Within GGA-PBEsol, cubic Rb2LiIrO6 [Fm-3m, no. 225] is found to have a Hill shear modulus of 18.99 GPa, a Hill-averaged Young's modulus of 50.41 GPa, an elastic constant C11 of 57.97 GPa, an elastic constant C12 of 44.11 GPa and an elastic constant C44 of 36.24 GPa.

Within r²SCAN, AgMn2InTe4 [I-42m] (-1.5% biaxial strain in the (001) plane) is found to have a volume of 32 Å3/atom.

rhombohedral B2PSb [R3m, no. 160] (uniaxial strain ∥ [0001]: +1.5%) was studied in GGA-PBEsol, where its volume equals 15 Å3/atom.

cubic Fr2KYCl6 [Fm-3m, no. 225] was studied in r²SCAN, where its effective mass of electrons equals 0.39 m_0.

Within r²SCAN, cubic NaCaAs [F-43m, no. 216] is found to have a volume of 28 Å3/atom.

tetragonal YZnSn2 [P4/nmm, no. 129] was studied in HSE06, where its lowest Γ-point phonon frequency excluding acoustic modes (imaginary reported as negative) equals 59.82 cm-1.

rhombohedral LiRuAs2O6 [R3, no. 146] was studied in HISS (remark: not the ground state; doubtful), where its effective mass of electrons equals 1.75 m_0.

Within GGA-PBEsol, tetragonal BeCdGeS4 [I-4, no. 82] is found to have a formation energy from the elements of -0.6 eV/atom.

monoclinic Hf2ZrS2Se4 [C2/m, no. 12] (-3% biaxial (001) strain at constant perpendicular cell length) was studied in rev-vdW-DF2 (remark: doubtful: the gap is so narrow that the bands may be crossed or inverted), where its computed Eg equals 0.1 eV.

Within r²SCAN+D3(BJ)+SOC, KPtF6 [R-3] is found to have a computed Eg of 0.0 eV.

Within MACE-MPA-0 (machine-learned potential), tetragonal Na2CuAsS4 [I-42m, no. 121] is found to have a lowest Γ-point phonon frequency excluding acoustic modes (imaginary reported as negative) of 75.49 cm-1.

tetragonal Sc3WRu4 [P4/mmm, no. 123] was studied in r²SCAN, where its ab-plane electron-phonon resistivity at room temperature equals 6.685 μΩ-cm, its ρph(300 K) along c equals 43.18 μΩ-cm, its e-ph coupling constant equals 0.332 and its electronic MFP λe (T = 300 K) equals 20.77 nm.

Within GGA-PBEsol, orthorhombic ScHf2N2 [Immm, no. 71] is found to have an electronic density of states near the Fermi level (within about 0.2 eV) of 0.487 states/eV per atom, a Hill shear modulus of 114.9 GPa, a Hill-averaged Young's modulus of 283.9 GPa, a directionally averaged bare plasma frequency of 4.486 eV, a product of resistivity and electron mean free path, averaged over directions of 12.62 10⁻¹⁶ Ω m² and a ν_VRH of 0.235.

Within SevenNet-0 (machine-learned potential), orthorhombic Ta3Co2Rh3 [Cmmm, no. 65] is found to have a formation energy from the elements of -0.4 eV/atom.

Within LDA, monoclinic CuAl2 [P2/m, no. 10] is found to have an electronic density of states near the Fermi level (within about 0.2 eV) of 0.287 states/eV per atom.

trigonal BaGd2O3 [P-3m1, no. 164] was studied in GGA-PBEsol (remark: not the ground state), where its lowest Γ-point phonon frequency excluding acoustic modes (imaginary reported as negative) equals 86.53 cm-1.

Within EAM (force field), monoclinic TaMo5 [P2/m, no. 10] (uniaxial strain ∥ [100]: -2%) is found to have a lowest Γ-point phonon frequency excluding acoustic modes (imaginary reported as negative) of 138.3 cm-1.

Within optB86b-vdW, YAgSn [P-6m2] is found to have a formation energy from the elements of -0.6 eV/atom.

Within WC, L21 ZrPd2In is found to have an electronic density of states near the Fermi level (within about 0.2 eV) of 0.692 states/eV per atom and a mean carrier speed at the Fermi energy of 3.931 10⁵ m/s.

Within r²SCAN, CuAgHgSnS4 [I-4] is found to have a lowest Γ-point phonon frequency excluding acoustic modes (imaginary reported as negative) of 32.24 cm-1.

Within HSE06, tetragonal ZnV2Ga4 [I4/mmm, no. 139] is found to have a volume of 15 Å3/atom.

cubic AlNbO4 [F-43m, no. 216] was studied in r²SCAN (remark: doubtful), where its harmonic average of the effective mass of holes over crystal directions equals 2.323 m_0.

Within LDA, trigonal Al2NP [P3m1, no. 156] is found to have a volume of 15 Å3/atom.

Within GGA-PBEsol, ZrNiP [P-6m2] is found to have a product of resistivity and electron mean free path, averaged over directions of 10.94 10⁻¹⁶ Ω m², an in-plane ρ0 × λ (⊥ c) of 11.87 10⁻¹⁶ Ω m², a c-axis resistivity–mean free path product of 9.466 10⁻¹⁶ Ω m², a ν_VRH of 0.265, a polycrystalline longitudinal sound velocity of 6.896 km s⁻¹ and a transverse acoustic velocity vT in polycrystalline form of 3.901 km s⁻¹.

Na2PbSnCl6 [R3] was studied in r²SCAN+D3(BJ), where its computed Eg equals 3.7 eV.

HfPt2Si2 [I4/mmm] (on the lattice of HfNi2Si2) was studied in r²SCAN, where its electronic density of states near the Fermi level (within about 0.2 eV) equals 0.451 states/eV per atom.

Ba2LuBiO6 [R-3] was studied in r²SCAN, where its computed Eg^dir equals 2.507 eV.

Tl2MgF4 [I4/mmm] was studied in r²SCAN, where its lowest Γ-point phonon frequency excluding acoustic modes (imaginary reported as negative) equals 37.69 cm-1, its relative permittivity εr (electronic contribution, averaged over directions) equals 3.321, its long-wavelength index of refraction (isotropic average) equals 1.822 and its birefringence n∥ − n⊥ relative to the optic axis equals -0.050.

Within AM05, trigonal VWSi2C4 [P3m1, no. 156] is found to have a formation energy from the elements of 0.1 eV/atom.

Within optB86b-vdW, half-Heusler NbIrSn (remark: without LO-TO splitting) is found to have a highest phonon wavenumber at q = 0 (without LO–TO splitting) of 194 cm-1.

La2Ag2Al [Immm] was studied in HSE06, where its formation energy from the elements equals -0.3 eV/atom.

Within optB88-vdW, NbTiFe [Imma] (remark: doubtful: it includes the strain energy of another functional's geometry) is found to have a formation energy from the elements of -0.2 eV/atom.